Crystal; Space group; Theory; Reflectance (450 nm) [%]; Reflectance (550 nm) [%]; Reflectance (633 nm) [%]; Reflectance (650 nm) [%]
monoclinic Cu2Te2Se5; C2/m; r2SCAN+rVV10; 49; 51; 51; 51
tetragonal Y2Zn5Ga3; P-4m2; r2SCAN; 55; 56; 57; 58
ThCuSi; P-6m2; r2SCAN; 51; 49; 50; 50
tetragonal Ca2MgAsN; P4/mmm; r2SCAN; 32; 28; 27; 27
Ba2Pd4InSn; P-3m1; r2SCAN; 43; 44; 48; 50
orthorhombic SrCaCuSi3; Fmmm; r2SCAN; 44; 39; 38; 38
monoclinic Ti6OS2; C2/m; r2SCAN; 56; 57; 57; 57
Sr2Rh3PdSb4; P-4m2; r2SCAN; 33; 46; 51; 53
tetragonal RuPd2In3; P4/mmm; r2SCAN; 43; 42; 57; 59
orthorhombic LaMgRuIn3; Pmma; r2SCAN; 53; 54; 56; 56
Sr3Ac2N4; C2/m; r2SCAN; 27; 30; 25; 25
monoclinic La6SiAs2Te3; C2/m; r2SCAN+rVV10; 32; 29; 25; 24
rhombohedral La2Al3Ge; R-3m; r2SCAN; 59; 59; 59; 60
orthorhombic Hf4C2Sb; Cmcm; r2SCAN; 39; 42; 49; 50
Mg2RhBi5; Cmcm; r2SCAN+rVV10; 61; 61; 62; 63
orthorhombic Pd8InGe2; Immm; r2SCAN; 57; 62; 63; 63
trigonal Pd2Ga3; P-3m1; r2SCAN; 55; 57; 55; 54
hexagonal YCo3Sn2; P6/mmm; r2SCAN; 46; 48; 49; 50
Ba2ZnBi6; C2/m; r2SCAN+rVV10; 60; 65; 66; 66
monoclinic SrAu11Ga; C2/m; r2SCAN; 49; 64; 72; 72
monoclinic MgNiIn; P21/m; r2SCAN; 48; 46; 51; 52
orthorhombic TiRh3Ga2; Cmmm; r2SCAN; 53; 50; 48; 48
orthorhombic TaNbPt2; Cmmm; r2SCAN; 56; 61; 63; 63
hexagonal Ni4PtSn; P6/mmm; r2SCAN; 59; 59; 61; 61